Computed values

When V_O–N complex near the a-ZrO2/a-SiO2 interface (in the amorphous ZrO2, 1.2 Å away from interface 1) is calculated with DFT-HSE06 (remark: one site in one model; the defect moves or rebonds away from this site; includes a wider rearrangement of the stack; an unsure charge correction; this method missed its lab check), the transition level above valence band of amorphous ZrO2 (+5/+4) is 1.91 eV and the transition level above valence band of amorphous ZrO2 (+4/-1) is 2.44 eV.

When oxygen interstitial near the heterointerface of an amorphous ZrO2 film on amorphous Al2O3 (4.9 Å deep in the a-Al2O3 layer measured from interface 1, with bonds to 2 Al and 1 O when charged +2, and to 4 Al when charged -2) is calculated with DFT-HSE06 (remark: one site in one model; this method missed its lab check), the transition level above valence band of amorphous ZrO2 (+1/0) is 1.05 eV, the transition level below conduction band of amorphous ZrO2 (+1/0) is 4.01 eV, the transition level above valence band of amorphous Al2O3 (+1/0) is 0.94 eV and the transition level below conduction band of amorphous Al2O3 (+1/0) is 4.50 eV.